With HSEsol, we obtain for Cs3Rb3O2Br2 [Fmmm] (remark: doubtful: it includes the strain energy of another functional's geometry) an E_mix (ref. Rb3OBr and Cs3OBr, both Pm-3m) of 2.461 meV/atom.